DFT results

| formula | case | theory | remark | isotropic hyperfine parameter a(⁶⁹Ga) [MHz] | Ga-69 dipolar hyperfine constant A_dip (A∥ = A_iso + 2A_dip) [MHz] |
|---|---|---|---|---|---|
| α-gallium nitride | gallium monovacancy adjacent to a nitrogen monovacancy (V_Ga–V_N), charge +3, spin 3/2, about Cs symmetry, nucleus: Ga with 4 N at 1.93 to 1.94 Å, 1.94 Å from the atom with the most spin, mean of 2 alike, the lower in isotropic coupling's size of 2 such | PBEsol on HSE06 geometries | a state with opposed spins is lower; the ground state is unsure; the isotropic part lacks core polarization | -28.8 | 1.19 |